DFT results

r2SCAN+rVV10 run on short-circuited thin-film capacitor of (001)-oriented P4mm BaTiO₃ contacted by the SrO planes of two SrRuO₃(001) electrodes, 25 cation planes thick, ending in TiO2, cubic perovskite SrRuO3 strained to fit the film, abrupt single-domain model, planes counted from the interface that the polarization points away from (remark: not checked against measurements) finished: Fermi-level density of states of cation layer 19 = 2.3e-05 per eV per cation, Fermi-level density of states of cation layer 20 = 1.9e-06 per eV per cation, Fermi-level density of states of cation layer 21 = 0.00033 per eV per cation, Fermi-level density of states of cation layer 22 = 3.2e-05 per eV per cation, Fermi-level density of states of cation layer 23 = 0.0047 per eV per cation, Fermi-level density of states of cation layer 24 = 0.0012 per eV per cation